DFT results

Formula & System & Functional & Bader charge of the reacting Ag atom at the transition state [e] & Bader charge of the reacting C atom at the transition state [e] & Bader charge of the reacting F atom at the transition state [e] \\
\hline
bare silver (111) facet & etch step CHF3(g) → CHF2 (on 1 Ag) + F (on 3 Ag) (CHF3 breaking its C-F bond), simulation cell with a 1.15 nm² cross-section parallel to the surface & r²SCAN+rVV10 & 0.12 & 1.42 & -0.70 \\